Computed values

As₂La₃S [Immm]
functional: DFT (r2SCAN)
ΔHf: -2.07 eV atom⁻¹

Co₁₅Ga₁₆Hf [Fm-3m]
functional: DFT (r2SCAN)
ΔHf: -0.16 eV atom⁻¹

half-Heusler IrMnSb
functional: DFT (r2SCAN)
ΔHf: -0.39 eV atom⁻¹

Ge₂Mn₃Sn [P6/mmm]
functional: DFT (r2SCAN)
ΔHf: -0.07 eV atom⁻¹

Cr₂O₁₂SiZr₂ [Pbcn]
functional: DFT (r2SCAN)
ΔHf: -2.64 eV atom⁻¹

Ta3V2BeSi3 [Pnma]
functional: DFT (r2SCAN)
ΔHf: -0.51 eV atom⁻¹

PdRhS₂Se₂ [Pca2₁]
functional: DFT (r2SCAN)
ΔHf: -0.38 eV atom⁻¹

BaCaPd₄Si₄ [P4/mmm]
functional: DFT (r2SCAN)
ΔHf: -0.74 eV atom⁻¹

Na5Ta12N20 [C2/m]
functional: DFT (r2SCAN)
ΔHf: -1.12 eV atom⁻¹

Rb3SrIO6 [C2/c]
functional: DFT (r2SCAN)
ΔHf: -1.56 eV atom⁻¹

Tl3Hf7TaSb4S24 [P312]
functional: DFT (r2SCAN)
ΔHf: -1.20 eV atom⁻¹

Li12InAl3Sb8 [P-4]
functional: r²SCAN+rVV10
ΔHf: -0.58 eV atom⁻¹